Calculated properties

Task: estimate the PBEsol (partly with r²SCAN force constants) + T-matrix and Boltzmann transport result for a H_P center in cubic BP (defect charge +2, H in a relaxed off-site position, scattering by free carriers excluded) (remark: the same calculation in r2SCAN missed its lab check on dopants that give free carriers; rough, as it's largely extrapolated to long waves; from a small supercell, whose images affect the defect strongly).
Answer: lattice thermal conductivity at 300 K (1e21 defects/cm³) 39.3 W/(m K)

Task: estimate the PBEsol (partly with r²SCAN force constants) + T-matrix and Boltzmann transport result for a B_In center in bixbyite In₂O₃ (B displaced from the C2 In site on relaxation, q = +2, without phonon-carrier scattering, 1×10²⁰ defects/cm³) (remark: the same calculation in r2SCAN missed its lab check on dopants that give free carriers).
Answer: lattice thermal conductivity at 300 K (with only the defect's mass change) 12.2 W/(m K)